DFT results

AlBNSb in P3m1 by r²SCAN => energy of formation -0.26 eV/atom
Co8CN in Fm-3m by MACE-MPA-0 (machine-learned potential) => energy of formation 0.09 eV/atom
In4AlAs5 in R3m by vdW-DF-C09 (remark: doubtful: it includes the strain energy of another functional's geometry) => energy of formation -0.22 eV/atom
Cs3Bi in Fm-3m by AM05 (remark: doubtful: it includes the strain energy of another functional's geometry) => energy of formation -0.30 eV/atom
NaLiNb2Se6 in R3 by GGA-PBE => energy of formation -0.73 eV/atom
PtPd2IrSi4 in Pm by MACE-MPA-0 (machine-learned potential) => energy of formation -0.64 eV/atom
Mg2ZnO3 in C2/c by MACE-MPA-0 (machine-learned potential) => energy of formation -2.37 eV/atom
cubic La2O3 by PBE+D3 (remark: doubtful: it includes the strain energy of another functional's geometry) => energy of formation -3.43 eV/atom; vs expt.: La2O3 (A-type, P-3m1): formation enthalpy = -1794 kJ/mol